Simulation summary

According to r²SCAN, a Zn atom (bonded to 4 O at 1.92 to 2.07 Å) in a-InGaZnO4 at a low density of 4.75 g/cm³ (defect-free quenched configuration #7) (remark: such values missed their lab check; a learned potential made the glass) has a nuclear quadrupole coupling constant C_Q of ⁶⁷Zn of 44.5 MHz and a quadrupolar asymmetry of 0.31.
According to HSE06 on r2SCAN geometries, a Zn atom (bonded to 5 O; 2.29 Å from the defect) at an O vacancy holding one H (charge -1; as H on metal; the missing O was bonded to 2 In and 2 Zn; nearest metals In at 2.1 Å, Zn at 2.2 Å, Zn at 2.3 Å, In at 2.4 Å and In at 2.8 Å) in amorphous phase of In-Ga-Zn-O with 4:2:3 cation stoichiometry (remark: such values missed their lab check; a learned potential made the glass; it may ionize in a larger cell; metals trap two of the electrons, and in HSE06 such forms are almost never as stable as charge +1) has a nuclear quadrupole coupling constant C_Q of ⁶⁷Zn of 21.3 MHz.